{"compound": "Mg4La3Sc", "space_group": "P4/mmm", "system": "neutral La-on-Mg antisite (9-fold site), 32-atom cell", "method": "r²SCAN", "density of states within about 0.4 eV of the Fermi level [states/eV per atom]": 1.032}
{"compound": "YScSe₂", "space_group": "P4/mmm", "system": "neutral point defect Sc_Se (next to 4 Sc and 2 Y), 32-atom host supercell", "method": "r2SCAN+D3(BJ)-ATM+SOC", "density of states within about 0.4 eV of the Fermi level [states/eV per atom]": 0.592}